Calculated properties

formula & symmetry & case & theory & remark & result \\
\hline
amorphous SiO2 with a free OH density of 1.4 nm⁻² & - & etch step (*O)2SiF2 + H2O(g) → (*O)SiF2(OH) + *OH (H2O breaking the Si-O back bond; once the site has reacted with 1 HF), Si site, starting coordination 2 F (1.58, 1.58 Å) + 2 O (1.59, 1.60 Å), rupture of the 1.60 Å bond, lateral cell area 1.45 nm² & HSE06-D3(BJ)//r²SCAN+rVV10 with a ωB97M-V cluster correction & not checked against measurements; one patch of a glass that a learned potential made; one site of one small amorphous model; the surface is metastable, as it has a lower form & adsorption energy ΔE_ads of the unreacted species (more negative = more strongly bound) -0.40 eV; energy of reaction (infinitely separated reactants to product) -0.08 eV \\
amorphous phase of InGaZnO4 (3 K/ps quench) & - & H atom (neighbours Zn at 1.76 Å (which has 4 O), In at 1.98 Å (6 O), Zn at 2.12 Å (4 O); nearest O at 2.52 and 2.56 Å) at interstitial H (charge -1; as H on metal; nearest metals Zn at 1.8 Å, In at 2.0 Å, Zn at 2.1 Å, Ga at 3.1 Å and Ga at 3.4 Å) & LAK on r²SCAN geometries & such values missed their lab check, which had only other elements; a learned potential made the glass; usually not the lowest form at this charge; includes a lasting rearrangement of the glass & nuclear quadrupole coupling constant C_Q of ²H 0.029 MHz; electric field gradient asymmetry parameter 0.66 \\
dicobalt hexacarbonyl tert-butylacetylene adsorbed on bare Rh(111) & - & adsorbed without dissociation, 1.01/nm² & rev-vdW-DF2 & at best metastable, as a reacted form is lower in r2SCAN+rVV10 & shortest bond from adsorbate C to surface Rh 1.94 Å \\
diamond cubic Si & #227 & interstitial manganese atom (Mn_i), charge +2, spin 5/2, about Td symmetry, nucleus: Si with 4 Si at 2.36 to 2.43 Å and 1 Mn at 2.77 Å, 2.77 Å from the atom with the most spin, mean of 6 alike & DD-PBE0 on HSE06 geometries & the isotropic part lacks core polarization & A_iso(²⁹Si) -3.17 MHz; b(²⁹Si) (A∥ = a + 2b) -1.30 MHz \\
Mo(110) (clean surface) & - & MoOCl4 adsorbed on a full inhibitor layer of bis(dimethylamino)dimethylsilane (bound by SiMe2(NMe2)2 → SiC6H17N2* + ½ H2; 2.0 per nm²), 1.54 nm² periodic slab model & r²SCAN+rVV10 & not checked against measurements; the adsorbed precursor is ionized, so this holds only at about one per cell & energy of molecular adsorption, with negative values meaning bound -3.01 eV \\
amorphous In-Ga-Zn-O (In:Ga:Zn = 1:1:4) & - & O atom (bonded to 1 Ga and 2 Zn; 3.66 Å from the defect) at interstitial H (charge -1; as a hydroxyl; nearest metals Ga at 2.5 Å, Zn at 2.7 Å, In at 2.8 Å, Ga at 3.4 Å and Zn at 3.6 Å) & r²SCAN & such values missed their lab check; a learned potential made the glass; metals trap two of the electrons, and in HSE06 such forms are almost never as stable as charge +1; includes a lasting rearrangement of the glass & oxygen-17 quadrupolar coupling C_Q 5.29 MHz; electric field gradient asymmetry parameter 0.47 \\
AlAs & #216 & intrinsic SF on (111), at a hole carrier density nh of 2×10^20 cm^-3 & r²SCAN & - & expansion normal to the fault plane 0.035 Å \\
bare wurtzite ZnO(10-10) & - & ordered monolayer of the thiol C8H18S (R-SH → RS* + H*, R = octyl, H* on a surface anion), 3-molecule cell, 4.47 molecules/nm² & optB88-vdW on rev-vdW-DF2 geometries & this kind of calculation missed its lab check; such changes were mostly too negative & coating-induced work function change Δφ from the vacuum level shift under flat-band conditions -0.68 eV \\
wet-etch step in which OH⁻(aq) breaks the Si-Si bond of SiH2(OH)-Si(SiH3)2GeH3 (cluster model of SiGe) & - & 3 added explicit waters, c(etchant) = 1 mol/L, along the associative path & LC-ωPBE-D3(BJ)/SMD//B3LYP-D4 & this method missed its lab check & ΔG(separated reactants → product complex) at 25 °C -79.0 kJ/mol \\
OH-terminated amorphous Al2O3 (7.2 OH nm⁻²) & - & reaction MoO2Br2 → MoO2Br* + Br* at a full inhibitor layer of acetylacetone (enol) (bound by Hacac + OH* → C5H7O2* + H2O; 3.6 per nm²), less one molecule per cell,, 1.11 nm² periodic slab model & ωB97M-V//r²SCAN+rVV10 & not checked against measurements; a product has no bond to the surface, and might desorb; one patch of a glass that a learned potential made; the slab has a lower form & adsorbed-product state energy with respect to the isolated reactants -1.26 eV \\
reaction dmbd* + O* → CH3C(CH)C(CH2)CH3* + OH* on Ru(10-15) & - & dmbd: 2,3-dimethylbutadiene & r²SCAN+rVV10//rev-vdW-DF2 & not checked against measurements & ΔE of reaction with adsorbates at infinite separation 0.53 eV \\
reaction MoCl4* + SiH3* → MoCl3* + SiH3Cl* on Si-terminated hexagonal MoSi2(10-11) & - & - & harmonic transition-state theory on rev-vdW-DF2 & this method missed its lab check on barriers; the surface itself rearranges; a much lower path may exist; further bonds break past the saddle & log10 of the site-normalized forward rate constant in s⁻¹ at unit coverages, 200 °C -4.2; log10 of the site-normalized forward rate constant in s⁻¹ at unit coverages, 300 °C -1.3; log10 of the site-normalized forward rate constant in s⁻¹ at unit coverages, 400 °C 0.7; lg(k_rev/s⁻¹) at 300 °C, site-normalised, unit coverages -2.7 \\
polar orthorhombic (Pca21) ZrO2 with Ge on 6.25% of the cation sites & - & (001) film at -3% biaxial strain, one quasi-random Zr30Ge2O64 cell, uniform polarization reversal with the polar and spacer layers swapping roles & r²SCAN & the same calculation in r2SCAN+rVV10 missed its lab check; real films switch at far lower fields & ideal coercive field from the steepest point of the switching energy profile, forward 7.4 MV/cm; Ec,int from the path's maximum slope, backward direction 7.3 MV/cm \\
one H trapped in an O vacancy in amorphous Ga2O3 & - & defect charge -1, H bridging two Ga at 1.62 and 1.70 Å, H to nearest O 2.36 Å & r²SCAN & a learned potential made the glass; this method's wavenumbers just missed their lab check & largest harmonic wavenumber of the hydrogen vibrations 1938 cm⁻¹; Bader net charge on hydrogen -0.48 e \\
4H-SiC & P63mc & Re on Si's site, on the quasi-cubic site of Si, net spin 2 μB at charge +1 and 1 μB at charge 0 & DD-r²SCAN & such values missed their lab check & vertical PL energy, conduction band electron captured by the defect at q = +1 1.06 eV; vertical defect-to-conduction-band transition energy, initial charge 0 1.62 eV; vertical emission energy for radiative hole capture at charge state 0 1.88 eV; vertical photoionization energy for hole emission from charge state +1 2.44 eV \\
TiN (100), bare & - & MoF6 adsorbed on a full inhibitor layer of butanal (bound by butanal → C4H7O* + ½ H2; 5.6 per nm²), 1.78 nm² periodic slab model & optB88-vdW//r²SCAN+rVV10 & not checked against measurements; it binds more strongly between the inhibitors; the adsorbed precursor is ionized, so this holds only at about one per cell & energy of molecular adsorption, with negative values meaning bound -1.38 eV \\